First-principles data

According to r²SCAN+D3(BJ)-ATM+SOC, a sheet of Sn3S5Se (P31m) (2 layers) has a computed bandgap of 1.7 eV.